shorted metal-ferroelectric-metal structure of Pca2_1 ZrO2(001) with N-terminated MoN(0001) as top and bottom electrodes, 8 cation planes thick, NiAs-type MoN strained to fit the film, abrupt single-domain model, polarization counted from cubic fluorite, at the interface that the polarization points away from
functional: r²SCAN+rVV10
remark: not checked against measurements; the electrode is strained by up to 7.6%; an electrode reconstructed
area-normalised count of contacts from film oxygen to electrode molybdenum: 7.5 per nm²
smallest interatomic separation between film-side O and electrode-side Mo: 2.02 angstrom
average O–Mo contact length (O in the film, Mo in the electrode): 2.02 angstrom
area-normalised count of contacts from film zirconium to electrode molybdenum: 11.3 per nm²
smallest interatomic separation between film-side Zr and electrode-side Mo: 3.22 angstrom
average Zr–Mo contact length (Zr in the film, Mo in the electrode): 3.68 angstrom